First-principles data

gaseous MoO2Cl2(NHMe2), name: dichloro(dimethylamine)dioxomolybdenum | B2GP-PLYP-D3(BJ)//ωB97X-D3(BJ) (remark: not checked against measurements) | adiabatic ionisation potential (AIP) for forming the cation as weakly bound fragments 8.66 eV | electron affinity (vertical) 1.25 eV | adiabatic EA 1.91 eV | anion VDE 2.11 eV